Computed values

formula & space group & case & theory & result \\
\hline
SrMgBiI & R-3m & sheet, 2 layers & HSE06+D3 & average distance from each atom to its closest neighbor 3.102 Å; thickness t measured between outermost atomic centres 26.50 Å; average spacing between adjacent layers 14.97 Å \\
Y3CoTe & P21/m & (010) surface, 11.6 Å film & r2SCAN meta-GGA & average distance from each atom to its closest neighbor 2.672 Å; separation of the film's two opposite outermost atomic planes 10.72 Å; closest atom–atom distance 2.218 Å \\
Pt$_4$GaSn & P4/mmm, no. 123 & (101) surface, 6.8 Å thick & r2SCAN meta-GGA & average distance from each atom to its closest neighbor 2.543 Å; separation of the film's two opposite outermost atomic planes 4.786 Å; closest atom–atom distance 2.451 Å \\
V8Ir & I4/mmm & (100) surface, 8.9 Å film & r2SCAN meta-GGA & average distance from each atom to its closest neighbor 2.490 Å; separation of the film's two opposite outermost atomic planes 7.461 Å; closest atom–atom distance 2.372 Å \\
CuP$_4$ & - & (010)-oriented film, ~7 Å thick, outermost P replaced by As & GGA-PBEsol & average distance from each atom to its closest neighbor 2.262 Å; thickness t measured between outermost atomic centres 6.737 Å; distance from a substituted site to the nearest host atom in the film 2.319 Å \\
Pt$_5$Ni & Cmmm, no. 65 & (010) surface, 17.4 Å thick & GGA-PBEsol & average distance from each atom to its closest neighbor 2.671 Å; separation of the film's two opposite outermost atomic planes 15.23 Å; closest atom–atom distance 2.644 Å \\
K2YO6I & Fm-3m & (110) surface, 8.7 Å film & HSE06 hybrid DFT & average distance from each atom to its closest neighbor 2.049 Å; separation of the film's two opposite outermost atomic planes 8.369 Å; closest atom–atom distance 1.793 Å \\
Zn$_2$WO$_4$ & C2/c, no. 15 & (001) surface, 6.5 Å thick & r2SCAN meta-GGA & average distance from each atom to its closest neighbor 1.870 Å; separation of the film's two opposite outermost atomic planes 5.392 Å; closest atom–atom distance 1.749 Å \\
Ag2RuBr6 & R-3 & sheet, 2 layers & rVV10 & average distance from each atom to its closest neighbor 2.606 Å; thickness t measured between outermost atomic centres 8.675 Å; average spacing between adjacent layers 5.732 Å \\
Y$_3$RhNi & P2$_1$/m, no. 11 & (010) surface, 5.9 Å thick & r2SCAN meta-GGA & average distance from each atom to its closest neighbor 2.609 Å; separation of the film's two opposite outermost atomic planes 5.673 Å; closest atom–atom distance 2.360 Å \\
PbS$_2$ & Pnnm, no. 58 & (010) surface, 10.5 Å thick & HSE06 hybrid DFT & average distance from each atom to its closest neighbor 2.326 Å; separation of the film's two opposite outermost atomic planes 7.513 Å; closest atom–atom distance 2.064 Å \\
ordered Ba$_{0.5}$Sr$_{0.5}$F & R$\bar{3}$m, no. 166 & (11$\bar{2}$0) surface, 8.8 Å thick & r2SCAN meta-GGA & average distance from each atom to its closest neighbor 2.447 Å; separation of the film's two opposite outermost atomic planes 6.769 Å; closest atom–atom distance 2.360 Å \\